formula & system & method & remark & result \\
\hline
single gas-phase pair of neutral Rb and Cd atoms & lowest-energy spin-unrestricted solution found & scalar-relativistic PBE0 & unlike r2SCAN's & number of unpaired electrons (nα − nβ) at r = 0.4 Å 1 \\
single gas-phase pair of neutral Zr and Cd atoms & lowest-energy spin-unrestricted solution found & scalar-relativistic ωB97M-V & unlike r2SCAN's & number of unpaired electrons (nα − nβ) at r = 0.5 Å 4; number of unpaired electrons (nα − nβ) at r = 2.8 Å 2 \\
single gas-phase pair of neutral He and Ne atoms & lowest-energy spin-unrestricted solution found & scalar-relativistic r2SCAN & - & number of unpaired electrons (nα − nβ) at r = 0.6 Å 0.00; number of unpaired electrons (nα − nβ) at r = 0.7 Å 0.00; number of unpaired electrons (nα − nβ) at r = 0.8 Å 0.00; number of unpaired electrons (nα − nβ) at r = 0.9 Å 0.00; number of unpaired electrons (nα − nβ) at r = 1 Å 0.00; number of unpaired electrons (nα − nβ) at r = 1.1 Å 0.00 \\
an isolated pair of neutral Ne and Ag atoms & lowest electronic state found, spin-unrestricted & scalar-relativistic r2SCAN & - & number of unpaired electrons (nα − nβ) at r = 0.2 Å 3; number of unpaired electrons (nα − nβ) at r = 0.25 Å 3; number of unpaired electrons (nα − nβ) at r = 0.3 Å 3; number of unpaired electrons (nα − nβ) at r = 0.35 Å 3; number of unpaired electrons (nα − nβ) at r = 0.4 Å 1; number of unpaired electrons (nα − nβ) at r = 0.45 Å 1 \\
single gas-phase pair of neutral He and V atoms & lowest-energy spin-unrestricted solution found & scalar-relativistic CCSD(T) & unlike r2SCAN's & number of unpaired electrons (nα − nβ) at r = 0.2 Å 1; number of unpaired electrons (nα − nβ) at r = 0.6 Å 1; number of unpaired electrons (nα − nβ) at r = 1.1 Å 3; number of unpaired electrons (nα − nβ) at r = 1.2 Å 3; number of unpaired electrons (nα − nβ) at r = 1.3 Å 3; number of unpaired electrons (nα − nβ) at r = 1.4 Å 3 \\
an isolated pair of neutral Li and Zr atoms & lowest electronic state found, spin-unrestricted & scalar-relativistic Hartree-Fock & unlike r2SCAN's & number of unpaired electrons (nα − nβ) at r = 1.3 Å 3; number of unpaired electrons (nα − nβ) at r = 1.4 Å 3; number of unpaired electrons (nα − nβ) at r = 1.5 Å 3 \\
single gas-phase pair of neutral Al and W atoms & lowest-energy spin-unrestricted solution found & scalar-relativistic Hartree-Fock & unlike r2SCAN's & number of unpaired electrons (nα − nβ) at r = 2.2 Å 7; number of unpaired electrons (nα − nβ) at r = 2.4 Å 7 \\
an isolated pair of neutral As and La atoms & lowest electronic state found, spin-unrestricted & scalar-relativistic r2SCAN & - & number of unpaired electrons (nα − nβ) at r = 0.3 Å 2; number of unpaired electrons (nα − nβ) at r = 0.35 Å 2; number of unpaired electrons (nα − nβ) at r = 0.4 Å 0.00; number of unpaired electrons (nα − nβ) at r = 0.45 Å 0.00; number of unpaired electrons (nα − nβ) at r = 0.5 Å 2; number of unpaired electrons (nα − nβ) at r = 0.6 Å 6 \\
single gas-phase pair of neutral Mg and Al atoms & lowest-energy spin-unrestricted solution found & scalar-relativistic r2SCAN & - & number of unpaired electrons (nα − nβ) at r = 0.1 Å 1; number of unpaired electrons (nα − nβ) at r = 0.125 Å 1; number of unpaired electrons (nα − nβ) at r = 0.15 Å 1; number of unpaired electrons (nα − nβ) at r = 0.2 Å 1; number of unpaired electrons (nα − nβ) at r = 0.25 Å 1; number of unpaired electrons (nα − nβ) at r = 0.3 Å 1 \\
single gas-phase pair of neutral Ru and Sn atoms & lowest-energy spin-unrestricted solution found & scalar-relativistic Hartree-Fock & unlike r2SCAN's & number of unpaired electrons (nα − nβ) at r = 0.45 Å 6; number of unpaired electrons (nα − nβ) at r = 0.6 Å 0.00; number of unpaired electrons (nα − nβ) at r = 1.3 Å 2; number of unpaired electrons (nα − nβ) at r = 1.4 Å 2; number of unpaired electrons (nα − nβ) at r = 1.5 Å 4; number of unpaired electrons (nα − nβ) at r = 1.6 Å 2 \\
single gas-phase pair of neutral B and Ag atoms & lowest-energy spin-unrestricted solution found & scalar-relativistic r2SCAN & - & number of unpaired electrons (nα − nβ) at r = 0.125 Å 2; number of unpaired electrons (nα − nβ) at r = 0.15 Å 2; number of unpaired electrons (nα − nβ) at r = 0.2 Å 2; number of unpaired electrons (nα − nβ) at r = 0.25 Å 2; number of unpaired electrons (nα − nβ) at r = 0.3 Å 2; number of unpaired electrons (nα − nβ) at r = 0.35 Å 2 \\
an isolated pair of neutral K atoms & lowest electronic state found, spin-unrestricted & scalar-relativistic Hartree-Fock & unlike r2SCAN's & number of unpaired electrons (nα − nβ) at r = 0.2 Å 4; number of unpaired electrons (nα − nβ) at r = 0.35 Å 2; number of unpaired electrons (nα − nβ) at r = 0.7 Å 4; number of unpaired electrons (nα − nβ) at r = 1 Å 4; number of unpaired electrons (nα − nβ) at r = 1.1 Å 0.00 \\
single gas-phase pair of neutral O and Cl atoms & lowest-energy spin-unrestricted solution found & scalar-relativistic r2SCAN & - & number of unpaired electrons (nα − nβ) at r = 0.8 Å 1; number of unpaired electrons (nα − nβ) at r = 0.9 Å 1; number of unpaired electrons (nα − nβ) at r = 1 Å 1; number of unpaired electrons (nα − nβ) at r = 1.1 Å 1; number of unpaired electrons (nα − nβ) at r = 1.2 Å 1; number of unpaired electrons (nα − nβ) at r = 1.3 Å 1 \\
single gas-phase pair of neutral Cr and Sb atoms & lowest-energy spin-unrestricted solution found & scalar-relativistic r2SCAN & - & number of unpaired electrons (nα − nβ) at r = 0.8 Å 1; number of unpaired electrons (nα − nβ) at r = 0.9 Å 1; number of unpaired electrons (nα − nβ) at r = 1.2 Å 5; number of unpaired electrons (nα − nβ) at r = 1.3 Å 5; number of unpaired electrons (nα − nβ) at r = 1.4 Å 5; number of unpaired electrons (nα − nβ) at r = 1.5 Å 5 \\
single gas-phase pair of neutral Cd and Re atoms & lowest-energy spin-unrestricted solution found & scalar-relativistic r2SCAN & - & number of unpaired electrons (nα − nβ) at r = 1.8 Å 3; number of unpaired electrons (nα − nβ) at r = 2 Å 5; number of unpaired electrons (nα − nβ) at r = 2.2 Å 5; number of unpaired electrons (nα − nβ) at r = 2.4 Å 5; number of unpaired electrons (nα − nβ) at r = 2.6 Å 5; number of unpaired electrons (nα − nβ) at r = 2.8 Å 5 \\
an isolated pair of neutral Cu atoms & lowest electronic state found, spin-unrestricted & scalar-relativistic r2SCAN & - & number of unpaired electrons (nα − nβ) at r = 0.25 Å 2; number of unpaired electrons (nα − nβ) at r = 0.3 Å 2; number of unpaired electrons (nα − nβ) at r = 0.35 Å 0.00; number of unpaired electrons (nα − nβ) at r = 0.4 Å 0.00; number of unpaired electrons (nα − nβ) at r = 0.45 Å 0.00; number of unpaired electrons (nα − nβ) at r = 0.5 Å 0.00 \\